crystal; symmetry; method; result
gold tin antimonide (Au₃Sn₃Sb); P2₁/m, no. 11; r²SCAN; Fermi-level density of states g(E_F) in the presence of SOC 0.37 per eV per atom
Sb₃Se₄; C2/m, no. 12; r2SCAN+rVV10; Fermi-level density of states g(E_F) in the presence of SOC 0.20 per eV per atom
intermetallic IrPdZnSn; I-4m2, no. 119; r²SCAN; Fermi-level density of states g(E_F) in the presence of SOC 0.31 per eV per atom
intermetallic La₂AuIn₂; C2/m, no. 12; r²SCAN; Fermi-level density of states g(E_F) in the presence of SOC 0.72 per eV per atom
intermetallic DyAu₂Al₂; P4/nmm, no. 129; r²SCAN; Fermi-level density of states g(E_F) in the presence of SOC 0.39 per eV per atom
Fe2Pd5Pt5; C2/m; r²SCAN; Fermi-level density of states g(E_F) in the presence of SOC 0.76 per eV per atom
manganese cobalt nickel antimonide (MnCoNiSb); F-43m, no. 216; r²SCAN; Fermi-level density of states g(E_F) in the presence of SOC 0.59 per eV per atom
intermetallic Ta₆NiRh; Pm-3, no. 200; r²SCAN; "Fermi-level density of states g(E_F) in the presence of SOC 0.60 per eV per atom; atomisation energy per atom including spin-orbit effects 7.08 eV atom⁻¹"